Simulation summary

| formula | space group | case | method | result | experiment |
|---|---|---|---|---|---|
| alpha-quartz SiO2 | P3221 | at 8 GPa | r2SCAN | unit-cell edge length a 4.660 Å; unit-cell parameter c 5.239 Å; mass density 3.038 g/cm3; avg. NN distance rNN 1.603 Å; distance from oxygen to the closest atom in its first coordination shell 1.603 Å; maximum first-shell O–neighbour separation r_max 1.612 Å | SiO2 (α-quartz, P3121) at ambient pressure: a = 4.9, c = 5.397 Å (single crystal); SiO2 (β-quartz (low-temperature, trigonal), P3121) at ambient pressure: density 2.65 g/cm³ (298 K) |
| GaCdAuTe3 | Cm, #8 | - | PBEsol | unit-cell edge length a 14.68 Å; lattice parameter b 4.465 Å; unit-cell parameter c 6.300 Å; mass density 6.780 g/cm3; avg. NN distance rNN 2.671 Å; interaxial angle β in the conventional cell 115.3 degrees | - |
| Te4Sb3AsI4 | Cm, #8 | - | rVV10 | unit-cell edge length a 13.62 Å; lattice parameter b 8.596 Å; unit-cell parameter c 10.07 Å; mass density 5.460 g/cm3; avg. NN distance rNN 3.004 Å; interaxial angle β in the conventional cell 131.3 degrees | - |
| AuCuLu10 | I4/mmm, #139 | [001] axis strained uniaxially by +2.4% | r2SCAN | unit-cell edge length a 4.796 Å; unit-cell parameter c 28.01 Å; mass density 10.36 g/cm3; avg. NN distance rNN 3.182 Å; distance from gold to the closest atom in its first coordination shell 2.974 Å; maximum first-shell Au–neighbour separation r_max 2.974 Å | - |
| In4AsSb3 | Pmm2, #25 | (001) in-plane biaxial strain of +2% | r2SCAN | unit-cell edge length a 4.649 Å; lattice parameter b 9.320 Å; unit-cell parameter c 6.285 Å; mass density 5.484 g/cm3; avg. NN distance rNN 2.765 Å; distance from antimony to the closest atom in its first coordination shell 2.836 Å | - |
| InCaCl3 | Cmcm, #63 | - | r2SCAN | unit-cell edge length a 4.062 Å; lattice parameter b 13.55 Å; unit-cell parameter c 10.38 Å; mass density 3.037 g/cm3; avg. NN distance rNN 2.803 Å; average distance d_avg from Cl to the 2 nearest atoms 2.739 Å | - |
| Al6GaBN8 | P-4m2, #115 | (001) in-plane biaxial strain of +2% | r2SCAN | unit-cell edge length a 6.209 Å; unit-cell parameter c 4.188 Å; mass density 3.646 g/cm3; avg. NN distance rNN 1.814 Å; distance from gallium to the closest atom in its first coordination shell 1.961 Å; maximum first-shell Ga–neighbour separation r_max 1.961 Å | - |
| B2NP | P-4m2, #115 | (001) in-plane biaxial strain of +1% | r2SCAN | unit-cell edge length a 2.931 Å; unit-cell parameter c 4.118 Å; mass density 3.126 g/cm3; avg. NN distance rNN 1.748 Å; distance from nitrogen to the closest atom in its first coordination shell 1.700 Å; maximum first-shell N–neighbour separation r_max 1.700 Å | - |
| Ni2SrSi2 | I4/mmm, #139 | (001) in-plane biaxial strain of -2.4% | r2SCAN | unit-cell edge length a 3.951 Å; unit-cell parameter c 10.54 Å; mass density 5.271 g/cm3; avg. NN distance rNN 2.450 Å; distance from silicon to the closest atom in its first coordination shell 2.267 Å; maximum first-shell Si–neighbour separation r_max 2.267 Å | - |
| B4N3As | P3m1 | +2.4% biaxial strain in the (0001) plane | r2SCAN | unit-cell edge length a 2.802 Å; unit-cell parameter c 9.247 Å; mass density 4.231 g/cm3; avg. NN distance rNN 1.618 Å; distance from arsenic to the closest atom in its first coordination shell 1.881 Å; maximum first-shell As–neighbour separation r_max 2.061 Å | - |
| WO2 | R3m, #160 | - | r2SCAN+D3(BJ) | unit-cell edge length a 2.811 Å; unit-cell parameter c 14.97 Å; mass density 10.49 g/cm3; avg. NN distance rNN 2.033 Å; average distance d_avg from W to the 6 nearest atoms 2.033 Å | WO2 (P21/c): density 10.8 g/cm³ |
| Cd2ZnS2Te | Imm2 | - | r2SCAN | unit-cell edge length a 4.171 Å; lattice parameter b 4.243 Å; unit-cell parameter c 17.85 Å; mass density 5.067 g/cm3; avg. NN distance rNN 2.517 Å | - |